{"formula": "reaction MoCp(CO)2(NO)* + H* → Mo(CO)2(NO)* + CpH* on Mo(321)", "xc": "harmonic transition-state theory on RPBE//rev-vdW-DF2", "remark": "only an estimate, as no saddle converged; further bonds break past the saddle", "log10 of the forward rate constant in s⁻¹ (200 °C, per site at unit coverages)": -2.8, "log10 of the forward rate constant in s⁻¹ (300 °C, per site at unit coverages)": 0.1, "log10 of the forward rate constant in s⁻¹ (400 °C, per site at unit coverages)": 2.2, "log10 of the backward rate constant in s⁻¹ (300 °C, per site at unit coverages)": 2.4}
{"formula": "the reaction Ru(PhEt)(chd)* → Ru(chd)* + PhEt* on Ru(0001) precovered with 5.0 O per nm²", "case": "1.59 nm² cell, PhEt: ethylbenzene, chd: 1,3-cyclohexadiene", "xc": "harmonic transition-state theory on r2SCAN+rVV10//rev-vdW-DF2", "remark": "the same calculation in rev-vdW-DF2 missed its lab check on clean surfaces' barriers; DFT didn't follow the whole path; the saddle is mainly another motion than the bond's breaking; may be too fast, as any rise to the separated fragments isn't counted", "log10 of the forward rate constant in s⁻¹ (200 °C)": 2.2, "log10 of the forward rate constant in s⁻¹ (300 °C)": 4.0, "log10 of the forward rate constant in s⁻¹ (400 °C)": 5.4}
{"formula": "the reaction Ti(N(CH3)2)2(NH3)* → Ti(N(CH3)2)2* + NH3* on N/Ti-terminated TiN(100)", "xc": "harmonic transition-state theory on RPBE//rev-vdW-DF2", "log10 of the forward rate constant in s⁻¹ (200 °C)": 6.4, "log10 of the forward rate constant in s⁻¹ (300 °C)": 7.5, "log10 of the forward rate constant in s⁻¹ (400 °C)": 8.3, "log10 of the backward rate constant in s⁻¹ (300 °C, per site at unit coverages)": 6.7}
{"formula": "the reaction AlH(CH3)2Cl* → Al(CH3)2Cl* + H* on Al/Ir-terminated IrAl(110)", "xc": "harmonic transition-state theory on optB88-vdW//rev-vdW-DF2", "remark": "the same calculation in rev-vdW-DF2 missed its lab check on barriers; a bond is so stretched that an adsorbate may be little more than its pieces", "log10 of the forward rate constant in s⁻¹ (200 °C)": 12.2, "log10 of the forward rate constant in s⁻¹ (300 °C)": 12.4, "log10 of the forward rate constant in s⁻¹ (400 °C)": 12.6}
{"formula": "elementary step CH3CH* + * → CH2CH* + H* on Ir(111)", "xc": "harmonic transition-state theory on rev-vdW-DF2", "remark": "this method missed its lab check on barriers", "log10 of the forward rate constant in s⁻¹ (200 °C)": 10.2, "log10 of the forward rate constant in s⁻¹ (300 °C)": 10.7, "log10 of the forward rate constant in s⁻¹ (400 °C)": 11.0, "log10 of the backward rate constant in s⁻¹ (300 °C, per site at unit coverages)": 7.5}
{"formula": "SiHCH3* → SiCH3* + H* on the Si-terminated (10-11) surface of hexagonal MoSi2", "xc": "harmonic transition-state theory on rev-vdW-DF2", "remark": "this method missed its lab check on barriers; no saddle was found on the path", "log10 of the forward rate constant in s⁻¹ (200 °C)": 13.0, "log10 of the forward rate constant in s⁻¹ (300 °C)": 13.1, "log10 of the forward rate constant in s⁻¹ (400 °C)": 13.1, "log10 of the backward rate constant in s⁻¹ (300 °C, per site at unit coverages)": 8.7}
{"formula": "the reaction Cu(CF3C(O)CC(CF3)O)(hfac)* → Cu(hfac)* + CF3C(O)CC(CF3)O* on Al-terminated θ-CuAl2(001)", "case": "hfac: hexafluoroacetylacetonate", "xc": "harmonic transition-state theory on rev-vdW-DF2", "remark": "this method missed its lab check on barriers; the saddle has no imaginary mode on a rigid slab; the surface itself rearranges; further bonds break past the saddle", "log10 of the forward rate constant in s⁻¹ (200 °C)": 5.1, "log10 of the forward rate constant in s⁻¹ (300 °C)": 6.5, "log10 of the forward rate constant in s⁻¹ (400 °C)": 7.6, "log10 of the backward rate constant in s⁻¹ (300 °C, per site at unit coverages)": -2.0}
{"formula": "reaction Co(acac)2* → Co(CH3C(O)CHC(CH2)O)(acac)* + H* on Si-terminated CoSi2(111)", "case": "acac: acetylacetonate", "xc": "harmonic transition-state theory on r2SCAN+rVV10//rev-vdW-DF2", "remark": "the same calculation in rev-vdW-DF2 missed its lab check on barriers; may be bound too weakly, as this method favours another spin", "log10 of the forward rate constant in s⁻¹ (200 °C)": 8.2, "log10 of the forward rate constant in s⁻¹ (300 °C)": 9.3, "log10 of the forward rate constant in s⁻¹ (400 °C)": 10.0, "log10 of the backward rate constant in s⁻¹ (300 °C, per site at unit coverages)": 5.0, "log10 of the reaction probability per collision from the gas (300 °C)": 0.0}
{"formula": "elementary step RhF* → Rh* + F* on Rh(111) in the presence of 4.0 preadsorbed I* per nm²", "case": "simulation cell of 1.01 nm² in the surface plane", "xc": "harmonic transition-state theory on rev-vdW-DF2", "remark": "this method missed its lab check on clean surfaces' barriers; the saddle has no imaginary mode on a rigid slab", "log10 of the forward rate constant in s⁻¹ (200 °C)": 7.0, "log10 of the forward rate constant in s⁻¹ (300 °C)": 7.9, "log10 of the forward rate constant in s⁻¹ (400 °C)": 8.5, "log10 of the backward rate constant in s⁻¹ (300 °C, per site at unit coverages)": 10.1}
{"formula": "reaction W(N(CH3)2)* + H* → W* + HN(CH3)2* on Si-terminated tetragonal WSi2(112)", "xc": "harmonic transition-state theory on rev-vdW-DF2", "remark": "this method missed its lab check on barriers; only an estimate, as no saddle converged", "log10 of the forward rate constant in s⁻¹ (200 °C, per site at unit coverages)": -8.1, "log10 of the forward rate constant in s⁻¹ (300 °C, per site at unit coverages)": -4.5, "log10 of the forward rate constant in s⁻¹ (400 °C, per site at unit coverages)": -2.0, "log10 of the backward rate constant in s⁻¹ (300 °C, per site at unit coverages)": 7.2}
{"formula": "Mo(OH)Cl2* → Mo(OH)Cl* + Cl* on the Mo/N-terminated β-Mo2N(001) surface", "xc": "harmonic transition-state theory on r2SCAN+rVV10//rev-vdW-DF2", "remark": "the same calculation in rev-vdW-DF2 missed its lab check on barriers", "log10 of the forward rate constant in s⁻¹ (200 °C)": 12.2, "log10 of the forward rate constant in s⁻¹ (300 °C)": 12.3, "log10 of the forward rate constant in s⁻¹ (400 °C)": 12.3, "log10 of the backward rate constant in s⁻¹ (300 °C, per site at unit coverages)": 10.7}
{"formula": "CH3CHCH3* → CH3CCH3* + H* on the Al-terminated Al3Ti(110) surface", "xc": "harmonic transition-state theory on r2SCAN+rVV10//rev-vdW-DF2", "remark": "the same calculation in rev-vdW-DF2 missed its lab check on barriers", "log10 of the forward rate constant in s⁻¹ (200 °C)": -0.9, "log10 of the forward rate constant in s⁻¹ (300 °C)": 1.4, "log10 of the forward rate constant in s⁻¹ (400 °C)": 3.1, "log10 of the backward rate constant in s⁻¹ (300 °C, per site at unit coverages)": 5.1}
{"formula": "the reaction CH3C(O)NC* + O* → CH2C(O)NC* + OH* on Ni(111)", "xc": "harmonic transition-state theory on rev-vdW-DF2", "remark": "this method missed its lab check on barriers", "log10 of the forward rate constant in s⁻¹ (200 °C, per site at unit coverages)": 0.4, "log10 of the forward rate constant in s⁻¹ (300 °C, per site at unit coverages)": 2.4, "log10 of the forward rate constant in s⁻¹ (400 °C, per site at unit coverages)": 3.9, "log10 of the backward rate constant in s⁻¹ (300 °C, per site at unit coverages)": 10.9}
{"formula": "transfer of one H atom from adsorbed cyclo[C(CHCH2)CCCHCH] to the surface, giving cyclo[C(CHCH)CCCHCH]*, on the silicon-terminated (111) facet of NiSi2", "xc": "harmonic transition-state theory on RPBE//rev-vdW-DF2", "log10 of the forward rate constant in s⁻¹ (200 °C)": 3.6, "log10 of the forward rate constant in s⁻¹ (300 °C)": 5.3, "log10 of the forward rate constant in s⁻¹ (400 °C)": 6.6, "log10 of the backward rate constant in s⁻¹ (300 °C, per site at unit coverages)": 4.5}
{"formula": "reaction N2* → 2 N* on Si-terminated MnP-type RhSi(011) (axes b < a < c)", "xc": "harmonic transition-state theory on rev-vdW-DF2", "remark": "this method missed its lab check on barriers; a much lower path may exist", "log10 of the forward rate constant in s⁻¹ (200 °C)": -22.2, "log10 of the forward rate constant in s⁻¹ (300 °C)": -16.8, "log10 of the forward rate constant in s⁻¹ (400 °C)": -12.9, "log10 of the backward rate constant in s⁻¹ (300 °C, per site at unit coverages)": -0.5, "log10 of the reaction probability per collision from the gas (300 °C)": -29.0}
{"formula": "AlH3Br(ads) → AlH3(ads) + Br(ads) on Al-terminated γ-TiAl(110)", "xc": "harmonic transition-state theory on RPBE//rev-vdW-DF2", "remark": "a bond is so stretched that an adsorbate may be little more than its pieces", "log10 of the forward rate constant in s⁻¹ (200 °C)": 6.0, "log10 of the forward rate constant in s⁻¹ (300 °C)": 7.2, "log10 of the forward rate constant in s⁻¹ (400 °C)": 8.1}
{"formula": "dissociation of adsorbed cyclo[CH(SiCl3)CHCHCHCH] into adsorbed Cp and adsorbed SiCl3 on Si-terminated C54-TiSi2(111)", "xc": "harmonic transition-state theory on rev-vdW-DF2", "remark": "this method missed its lab check on barriers; a lower path, on which other bonds change too, may exist", "log10 of the forward rate constant in s⁻¹ (200 °C)": 1.5, "log10 of the forward rate constant in s⁻¹ (300 °C)": 3.5, "log10 of the forward rate constant in s⁻¹ (400 °C)": 5.0, "log10 of the reaction probability per collision from the gas (300 °C)": -9.0}
{"formula": "splitting of adsorbed cyclo[CH(SiCl2)CHCHCHCH] into adsorbed Cp and adsorbed SiCl2 on the Si-terminated (10-12) facet of NbSi2", "xc": "harmonic transition-state theory on optB88-vdW//rev-vdW-DF2", "remark": "the same calculation in rev-vdW-DF2 missed its lab check on barriers", "log10 of the forward rate constant in s⁻¹ (200 °C)": 6.4, "log10 of the forward rate constant in s⁻¹ (300 °C)": 7.8, "log10 of the forward rate constant in s⁻¹ (400 °C)": 8.8, "log10 of the backward rate constant in s⁻¹ (300 °C, per site at unit coverages)": 7.8}
{"formula": "surface reaction Co(CO)(NO)_ads → Co(CO)_ads + NO_ads at the Co/Si-terminated (100) surface of CoSi", "xc": "harmonic transition-state theory on r2SCAN+rVV10//rev-vdW-DF2", "remark": "the same calculation in rev-vdW-DF2 missed its lab check on barriers; an earlier saddle may be higher; the slab's lower magnetic state isn't used", "log10 of the forward rate constant in s⁻¹ (200 °C)": 4.5, "log10 of the forward rate constant in s⁻¹ (300 °C)": 5.9, "log10 of the forward rate constant in s⁻¹ (400 °C)": 7.0}
{"formula": "(CH3)2NNH2* → N(CH3)2* + NH2* on W(110)", "xc": "harmonic transition-state theory on optB88-vdW//rev-vdW-DF2", "remark": "the same calculation in rev-vdW-DF2 missed its lab check on barriers", "log10 of the forward rate constant in s⁻¹ (200 °C)": 11.4, "log10 of the forward rate constant in s⁻¹ (300 °C)": 11.7, "log10 of the forward rate constant in s⁻¹ (400 °C)": 12.0, "log10 of the backward rate constant in s⁻¹ (300 °C, per site at unit coverages)": -10.6, "log10 of the reaction probability per collision from the gas (300 °C)": 0.0}
{"formula": "elementary step CH3C(CH2)OH* → CH3C(CH)OH* + H* at the Ni/Si-terminated (111) surface of NiSi", "xc": "harmonic transition-state theory on optB88-vdW//rev-vdW-DF2", "remark": "the same calculation in rev-vdW-DF2 missed its lab check on barriers", "log10 of the forward rate constant in s⁻¹ (200 °C)": 0.7, "log10 of the forward rate constant in s⁻¹ (300 °C)": 3.2, "log10 of the forward rate constant in s⁻¹ (400 °C)": 5.0, "log10 of the backward rate constant in s⁻¹ (300 °C, per site at unit coverages)": 2.1, "log10 of the reaction probability per collision from the gas (300 °C)": -0.6}
{"formula": "CO2* → CO* + O* on the Si-terminated TaSi2(10-12) surface", "xc": "harmonic transition-state theory on r2SCAN+rVV10//rev-vdW-DF2", "remark": "the same calculation in rev-vdW-DF2 missed its lab check on barriers; the surface itself rearranges", "log10 of the forward rate constant in s⁻¹ (200 °C)": 7.8, "log10 of the forward rate constant in s⁻¹ (300 °C)": 9.0, "log10 of the forward rate constant in s⁻¹ (400 °C)": 9.8, "log10 of the backward rate constant in s⁻¹ (300 °C, per site at unit coverages)": -5.3}
{"formula": "the reaction Zn(C2H5)(acac)* → Zn(C2H5)* + acac* on Cu(111)", "case": "acac: acetylacetonate", "xc": "harmonic transition-state theory on optB88-vdW//rev-vdW-DF2", "remark": "the same calculation in rev-vdW-DF2 missed its lab check on barriers", "log10 of the forward rate constant in s⁻¹ (200 °C)": 10.0, "log10 of the forward rate constant in s⁻¹ (300 °C)": 10.5, "log10 of the forward rate constant in s⁻¹ (400 °C)": 10.9, "log10 of the backward rate constant in s⁻¹ (300 °C, per site at unit coverages)": 12.5, "log10 of the reaction probability per collision from the gas (300 °C)": 0.0}
{"formula": "reaction AlCl3* + ScCl3* → AlCl4* + ScCl2* on the Al/Sc-terminated Al3Sc(111) surface", "xc": "harmonic transition-state theory on RPBE//rev-vdW-DF2", "remark": "only an estimate, as no saddle converged; further bonds break past the saddle", "log10 of the forward rate constant in s⁻¹ (200 °C, per site at unit coverages)": 0.7, "log10 of the forward rate constant in s⁻¹ (300 °C, per site at unit coverages)": 2.9, "log10 of the forward rate constant in s⁻¹ (400 °C, per site at unit coverages)": 4.5}